Task: estimate the rev-vdW-DF2 result for Mo(N(CH3)2)4 adsorbed on Mo(110) precovered with 1.7 N(CH3)2 per nm² (1.75 nm² cell).
Answer: shortest Mo-Mo bond length at the adsorbate/surface interface 2.52 angstrom, minimum bond length from adsorbed-species nitrogen to surface molybdenum 2.17 angstrom, longest molybdenum-nitrogen bond length in the adsorbate 2.37 angstrom and longest carbon-nitrogen bond length in the adsorbate 1.48 angstrom

Task: estimate the rev-vdW-DF2 result for Mo((CH3)3CNH)((CH3)3CN)(NH) adsorbed on Mo/N-terminated β-Mo2N(001).
Answer: shortest Mo-Mo bond length at the adsorbate/surface interface 2.73 angstrom, minimum bond length from adsorbed-species nitrogen to surface molybdenum 2.04 angstrom, longest intra-adsorbate C-C bond length 1.54 angstrom, longest molybdenum-nitrogen bond length in the adsorbate 2.13 angstrom and longest carbon-nitrogen bond length in the adsorbate 1.50 angstrom